First-principles data

## MgZr2Cu (P4mm)
r2SCAN meta-GGA results
modulus of elasticity in shear: 43 GPa
tensile modulus: 109 GPa

## ilmenite iron(II) titanate (R-3)
r2SCAN meta-GGA results
incompressibility: 200 GPa
experiment: bulk modulus 170 GPa (ilmenite)

## CdInSbTe (R3m)
r2SCAN meta-GGA results
r2SCAN-BTE phonon thermal conductivity at 300 K, maximised over all directions: 6.08 W/m-K

## In3GeO6 (Cmc21)
phonons alone in r²SCAN, at 300 K results
electron MFP at 300 K from r²SCAN: 12.1 nm

## AgCu2NbSe4 (silver copper niobium selenide) (P-42m)
r²SCAN+rVV10 results
formation energy: -0.5 eV/atom

## strontium orthogermanate (Sr2GeO4) (P21/c)
HSE06 hybrid DFT results
high-frequency dielectric constant: 3.10
frequency of the lowest-lying optic mode at the zone centre: 66 cm-1
maximum zone-center phonon frequency with LO-TO splitting: 850 cm-1

## Hf-Zr compound HfZr (P-6m2), (10-11) slab
r2SCAN meta-GGA results
specific surface energy: 1.9 J/m²

## Sr2NbO4 (strontium niobium oxide) (I4/mmm), (101) slab
GGA-PBEsol results
specific surface energy: 0.9 J/m²

## Bi2MnScO6 (bismuth manganese scandium oxide) (P-1)
r2SCAN meta-GGA results
total magnetic moment per atom: 0.0 μB/atom

## Ba4ZrO6 (R-3c)
r2SCAN meta-GGA results
total magnetic moment per atom: 0.0 μB/atom

## Sr3W2O9 (C2/c)
Boltzmann equation in r²SCAN results
ratio of coherence conductivity κ_c to total lattice thermal conductivity κ_L at 300 K (BTE with the r2SCAN functional): 38.93 %
r2SCAN anisotropy ratio (max/min) of the lattice thermal conductivity κ_L at 300 K: 1.87
minimum over directions of the r2SCAN lattice thermal conductivity (LTC) at 300 K: 1.09 W/m-K
average frequency-normalised phonon broadening at 300 K at the r2SCAN level: 4.3 %
r2SCAN BTE lattice thermal conductivity at 300 K, averaged over x, y and z: 1.65 W/m-K

## Ti4O5 (I4/m), wavelength: 633, thickness: 10
r2SCAN meta-GGA results
lowest plasma energy E_p over electric-field directions: 3.03 eV
ratio of the two largest principal plasma energies (smaller/larger): 0.45
width of the transparency window above the lowest plasmon: 0.08 eV
optical reflectivity at a wavelength of 633 nm: 78 %
−Re(ε)/Im(ε) at a wavelength of 633 nm: 1.48
lightness in CIE L*a*b* colour space: 91

## MnTi2S6 (P-3m1)
HSE06 hybrid DFT results
formation energy: -1.2 eV/atom

## ZnTaO3 (zinc tantalum oxide) (P-1)
r2SCAN meta-GGA results
volume: 14 Å³ per atom

## PbZn2SiN4 (Pmn21)
HSE06 hybrid DFT results
calculated band gap: 1.6 eV

## Sc3ZrN4 (scandium zirconium nitride) (Cmmm)
Meep, on r²SCAN results
wire-grid polarizer extinction ratio at 248 nm: 27.5 dB
wire-grid transmittance T at λ = 248 nm: 47 %